First-principles data

We ran HSE06 on monoclinic Ga4TiO8 in C2/m (temperature: 300) and found that its κL along the highest-κL direction (BTE, HSE06, 300 K) is 16.79 W/(m K), its average isotopically pure lattice thermal conductivity at 300 K (BTE, HSE06) is 9.95 W/(m K), its 4-phonon scattering normalised by total scattering for heat-transporting modes at 300 K (phonon Boltzmann equation, HSE06 hybrid DFT) is 11.4 %, its Λ at κ_cum/κL = 0.5 (HSE06 phonon BTE, 300 K) is 32.4 nm, its κL along a at 300 K (HSE06, BTE) is 5.14 W/(m K) and its κ_lat along the b axis at 300 K from the phonon Boltzmann equation in HSE06 is 16.79 W/(m K).
We ran HSE06 on orthorhombic Sc2SeS2 in Fddd (temperature: 300) and found that its κL along the highest-κL direction (BTE, HSE06, 300 K) is 5.35 W/(m K), its average isotopically pure lattice thermal conductivity at 300 K (BTE, HSE06) is 5.13 W/(m K), its 4-phonon scattering normalised by total scattering for heat-transporting modes at 300 K (phonon Boltzmann equation, HSE06 hybrid DFT) is 3.9 %, its Λ at κ_cum/κL = 0.5 (HSE06 phonon BTE, 300 K) is 59.0 nm, its κL along a at 300 K (HSE06, BTE) is 5.35 W/(m K) and its κ_lat along the b axis at 300 K from the phonon Boltzmann equation in HSE06 is 5.01 W/(m K).
We ran HSE06 on tetragonal SrThV2O8 in I-4m2 and found that its κL along the highest-κL direction (BTE, HSE06, 300 K) is 7.31 W/(m K) and its ΔκL/κL from natural to isotopically pure composition (HSE06, 300 K) is 0.13 %.
We ran HSE06 on rhombohedral CdAlSbTe in R3m (temperature: 300) and found that its κL along the highest-κL direction (BTE, HSE06, 300 K) is 10.55 W/(m K), its average isotopically pure lattice thermal conductivity at 300 K (BTE, HSE06) is 9.82 W/(m K), its 4-phonon scattering normalised by total scattering for heat-transporting modes at 300 K (phonon Boltzmann equation, HSE06 hybrid DFT) is 18.5 %, its Λ at κ_cum/κL = 0.5 (HSE06 phonon BTE, 300 K) is 68.6 nm, its κL along a at 300 K (HSE06, BTE) is 10.55 W/(m K) and its κ_lat along the b axis at 300 K from the phonon Boltzmann equation in HSE06 is 10.55 W/(m K).
When stannite CuZn2InS4 in I-42m (temperature: 300) is calculated with HSE06, the κL along the highest-κL direction (BTE, HSE06, 300 K) is 13.64 W/(m K), the average isotopically pure lattice thermal conductivity at 300 K (BTE, HSE06) is 13.62 W/(m K), the 4-phonon scattering normalised by total scattering for heat-transporting modes at 300 K (phonon Boltzmann equation, HSE06 hybrid DFT) is 17.0 %, the Λ at κ_cum/κL = 0.5 (HSE06 phonon BTE, 300 K) is 267.7 nm, the κL along a at 300 K (HSE06, BTE) is 13.38 W/(m K) and the κ_lat along the b axis at 300 K from the phonon Boltzmann equation in HSE06 is 13.38 W/(m K).
When monoclinic Y2O2(O2) in C2/m is calculated with HSE06, the κL along the highest-κL direction (BTE, HSE06, 300 K) is 17.86 W/(m K) and the ΔκL/κL from natural to isotopically pure composition (HSE06, 300 K) is 0 %.
When tetragonal calcium selenate in I41/a is calculated with HSE06, the κL along the highest-κL direction (BTE, HSE06, 300 K) is 3.64 W/(m K).
We ran HSE06 on orthorhombic AIS in Pna21 and found that its κL along the highest-κL direction (BTE, HSE06, 300 K) is 1.64 W/(m K).